DFT results

crystal  space group  case  method  result  measured
NiCo$_2$CaB$_2$  No. 65  -  r2SCAN  ρ$_{calc}$ 6.13 g/cm³; decomposition energy (negative if stable) 28 meV per atom; crystal binding energy relative to isolated atoms 5.03 eV per atom; N(E$_F$) 0.37 per eV per atom  -
ICl3  P-1  -  r2SCAN+D4  ρ$_{calc}$ 3.17 g/cm³; decomposition energy (negative if stable) -76 meV per atom  density 3177 kg/m³ (288 K)
cobalt diphosphide  No. 58  without spin polarization  PBE  ρ$_{calc}$ 5.10 g/cm³; crystal binding energy relative to isolated atoms 4.53 eV per atom; N(E$_F$) 0.32 per eV per atom  CoP2 (monoclinic, P21/c): density 5.08 g/cm³ (300 K)
GaMg$_2$  No. 190  -  PBE  ρ$_{calc}$ 3.23 g/cm³; decomposition energy (negative if stable) -5 meV per atom; crystal binding energy relative to isolated atoms 2.01 eV per atom; N(E$_F$) 0.37 per eV per atom  density 3.25 g/cm³ (single crystal, X-ray density)
Mn(BF4)F2  P21  -  r2SCAN+U+rVV10  ρ$_{calc}$ 3.17 g/cm³; decomposition energy (negative if stable) 40 meV per atom  -
cerium dialuminide  No. 227  -  PBE  ρ$_{calc}$ 5.11 g/cm³; decomposition energy (negative if stable) -74 meV per atom; crystal binding energy relative to isolated atoms 4.20 eV per atom; N(E$_F$) 2.08 per eV per atom  density 4.924 g/cm³ (X-ray density)
SnHgAg$_2$Te$_4$  No. 121  -  r2SCAN  ρ$_{calc}$ 6.38 g/cm³; decomposition energy (negative if stable) -11 meV per atom; crystal binding energy relative to isolated atoms 2.50 eV per atom; N(E$_F$) 0.007 per eV per atom  -
Nd$_3$B$_2$N$_4$  No. 71  -  PBE  ρ$_{calc}$ 6.95 g/cm³; decomposition energy (negative if stable) -7 meV per atom; N(E$_F$) 0.13 per eV per atom  density 7.13 g/cm³ (orthorhombic, calculated from X-ray cell)
AlZnPSe  No. 31  -  r2SCAN  ρ$_{calc}$ 3.83 g/cm³; decomposition energy (negative if stable) 46 meV per atom; crystal binding energy relative to isolated atoms 3.50 eV per atom  -
MoMn$_2$MgO$_6$  No. 146  -  r2SCAN  ρ$_{calc}$ 5.00 g/cm³; crystal binding energy relative to isolated atoms 5.34 eV per atom  -
Zr$_5$Lu$_2$O$_{13}$  No. 1  -  r2SCAN  ρ$_{calc}$ 7.07 g/cm³; crystal binding energy relative to isolated atoms 7.44 eV per atom  -
zinc-blende indium monoantimonide  No. 216  -  r2SCAN+rVV10  ρ$_{calc}$ 5.67 g/cm³; decomposition energy (negative if stable) -185 meV per atom; crystal binding energy relative to isolated atoms 2.92 eV per atom  density 5.775 g/cm³ (cubic, 300 K), cohesive energy 128 kcal/mol (four-coordinate structure)
InKTe$_2$  No. 122  -  PBE  ρ$_{calc}$ 3.97 g/cm³; crystal binding energy relative to isolated atoms 2.67 eV per atom  -
HgGa2Te4  Cmce  -  r2SCAN+rVV10  ρ$_{calc}$ 6.14 g/cm³; crystal binding energy relative to isolated atoms 2.70 eV per atom  HgGa2Te4 (tetragonal defect chalcopyrite type, I-4): density 6.481 g/cm³ (X-ray density)
TcRbF$_4$  No. 15  -  r2SCAN+rVV10  ρ$_{calc}$ 4.34 g/cm³; crystal binding energy relative to isolated atoms 4.36 eV per atom  -
PdSr$_2$O$_3$  No. 71  -  r2SCAN  ρ$_{calc}$ 6.05 g/cm³; crystal binding energy relative to isolated atoms 4.98 eV per atom  density 6.06 g/cm³ (X-ray density, X-ray powder diffraction)
Sn$_2$InRbTe$_6$  No. 1  -  r2SCAN+rVV10  ρ$_{calc}$ 5.15 g/cm³; decomposition energy (negative if stable) 28 meV per atom; crystal binding energy relative to isolated atoms 2.99 eV per atom  -
AgBiSe2  R-3m  -  r2SCAN+rVV10  ρ$_{calc}$ 8.03 g/cm³; crystal binding energy relative to isolated atoms 3.10 eV per atom  AgBiSe2 (room-temperature phase, hexagonal, P-3m1): density 7.94 g/cm³ (298 K, X-ray)
KMn3O6  Cmcm  -  r2SCAN  ρ$_{calc}$ 3.58 g/cm³; decomposition energy (negative if stable) 5 meV per atom; crystal binding energy relative to isolated atoms 4.84 eV per atom  -
Tl3TaS4  I-43m  -  r2SCAN+rVV10  ρ$_{calc}$ 6.84 g/cm³; crystal binding energy relative to isolated atoms 4.25 eV per atom  -
HgSrCs$_2$F$_6$  No. 225  -  r2SCAN  ρ$_{calc}$ 5.43 g/cm³; decomposition energy (negative if stable) 25 meV per atom; crystal binding energy relative to isolated atoms 3.82 eV per atom  -
Mn2WO6  P-31c  -  r2SCAN+rVV10  ρ$_{calc}$ 6.80 g/cm³; decomposition energy (negative if stable) 45 meV per atom; crystal binding energy relative to isolated atoms 5.81 eV per atom  -
Au$_7$Cu  No. 12  -  r2SCAN  ρ$_{calc}$ 17.54 g/cm³; decomposition energy (negative if stable) 41 meV per atom; N(E$_F$) 0.24 per eV per atom  -
GdPb3  Pm-3m  -  PBE  ρ$_{calc}$ 10.91 g/cm³; decomposition energy (negative if stable) -24 meV per atom; crystal binding energy relative to isolated atoms 3.47 eV per atom; N(E$_F$) 0.92 per eV per atom  -